Computed values

Crystal; Symmetry; Case; Functional; Electron band mass [m_e]
Cu2InAlO4; C2/m; -1% biaxial strain in the (001) plane; AM05; 0.53